DFT results

Q: What does r²SCAN give for CuAu2TaTe4 in No. 86?
A: The net magnetic moment μ is 0.00 μ_B/atom.

Q: What does PBEsol give for Sc4Si7 in P-6m2?
A: The net magnetic moment μ is 0.00 μ_B/atom.